Crystal & Symmetry & Case & Functional & Conductivity mass with 10²⁰ electrons per cm³ at 300 K [mₑ] & Peak power factor with electrons at 300 K for 10 fs [μW/(cm K²)] & Peak power factor with electrons at 300 K for 10 fs along the best axis [μW/(cm K²)] & Conductivity mass with 10²⁰ holes per cm³ at 300 K [mₑ] & Peak power factor with holes at 300 K for 10 fs [μW/(cm K²)] & Peak power factor with holes at 300 K for 10 fs along the best axis [μW/(cm K²)] \\
\hline
Cu$_{2}$GeSe$_{2}$S & Cc & temperature: 300, doping: 20 & r²SCAN with spin-orbit coupling & 0.37 & 1.0 & 1.2 & 0.56 & 11.0 & 23.7 \\
LiSrSb & Pnma & temperature: 300, doping: 20 & r²SCAN with spin-orbit coupling & 0.47 & 9.6 & 12.9 & 0.44 & 3.0 & 3.7 \\
sulvanite-type copper vanadium telluride & - & temperature: 300, doping: 20 & r²SCAN with spin-orbit coupling & 2.53 & 26.5 & 26.5 & 0.57 & 6.5 & 6.5 \\
TlAlTe2 & I4/mcm & temperature: 300, doping: 20 & r²SCAN with spin-orbit coupling & 0.47 & 3.1 & 5.0 & 0.76 & 11.1 & 22.8 \\
CaAl2Si2-type BaCd$_{2}$As$_{2}$ & - & temperature: 300, doping: 20 & r²SCAN with spin-orbit coupling & 0.19 & 6.8 & 10.1 & 0.49 & 5.1 & 5.3 \\